Calculated properties

Compound	Symmetry	System	Method	Result
SrCN2	I4/mcm	-	HSEsol	theoretical E_gap 4.2 eV
orthorhombic MgRhSb (magnesium rhodium antimonide)	Pnma	(100) facet	r²SCAN+rVV10	work function 3.5 eV